Calculated properties

* aqueous [Mn(NH3)(OH)(H2O)4]⁺ ion, octahedral, S = 5/2: B3LYP-D4/C-PCM with no outer waters Mn–N(ammine) bond distance 2.249 angstrom, d(Mn–OH) 2.025 angstrom, min. Mn–water bond length 2.294 angstrom, longest Mn–water bond distance 2.312 angstrom